DFT results

With LDA on r2SCAN+rVV10 geometries, we obtain for the 2-cation-layer rutile (P42/mnm) TiO₂(101) slab in vacuum (zero adsorbate coverage) (remark: not checked against measurements; these methods wrongly put other TiO2 phases below rutile) an energy relative to the bulk rutile (P42/mnm) phase of 956.8 meV per cation.